DFT results

When BaCu2TiO3Se (space group P1) is calculated with r2SCAN+D3(BJ)-ATM, the static dielectric constant ε_0 is 11.1.
We ran DFT (PBEsol) on hafnium disulphide (HfS2) (space group Pbca) (remark: doubtful) and found that its static dielectric constant ε_0 is 24.7. Experimentally, HfS2 (CdI2 type, P-3m1) has a static permittivity of 23.1 (in the basal plane, 298 K, infrared reflectance).
When ordered Ba0.25Ca0.75S (space group Cmmm) is calculated with DFT (r2SCAN), the static dielectric constant ε_0 is 12.9.
We ran PBEsol+U on chalcopyrite copper aluminum telluride and found that its static dielectric constant ε_0 is 10.6.
When HgGeF6 (space group R-3m) (on the lattice of HgHfF6) is calculated with DFT (r2SCAN) (remark: doubtful: it relaxed to a cell whose proportions differ from the given one's by over 8%), the static dielectric constant ε_0 is 6.3.
When Hf3GeO8 (space group Immm) is calculated with DFT (r2SCAN) (remark: doubtful: two programs disagree under PBEsol), the static dielectric constant ε_0 is 26.0.
When Cs2SnCd2Te4 (space group C2/m) (lattice fixed to that of Rb2SnCd2Te4) is calculated with DFT (PBEsol), the static dielectric constant ε_0 is 20.0.
When C2S (Ca2SiO4) (space group C2/c) is calculated with DFT (r2SCAN), the static dielectric constant ε_0 is 8.3.
We ran r2SCAN+D3(BJ)-ATM on K2Ba2BiSb (space group P-4m2) (-2.25% biaxial strain in the (100) plane) and found that its static dielectric constant ε_0 is 8.8.
We ran DFT (PBEsol) on Ba2Cu2Cd2S5 (space group C2/m) (+2% strain along [001], no Poisson relaxation) (remark: doubtful) and found that its static dielectric constant ε_0 is 16.6.
When NaPbCl3 (space group Pm) is calculated with DFT (r2SCAN), the static dielectric constant ε_0 is 12.7.
When BaSrBiInS5 (space group Cmc2_1) is calculated with DFT (PBEsol), the static dielectric constant ε_0 is 21.7.
When KRb3AuICl2 (space group Pm) is calculated with DFT (PBEsol), the static dielectric constant ε_0 is 6.0.
When NaInHfF6 (space group P312) is calculated with DFT (r2SCAN), the static dielectric constant ε_0 is 12.3.
We ran DFT (PBEsol) on Li3H2F (space group Immm) and found that its static dielectric constant ε_0 is 10.8.
When BeCa3O4 (space group I-42m) is calculated with DFT (r2SCAN), the static dielectric constant ε_0 is 13.6.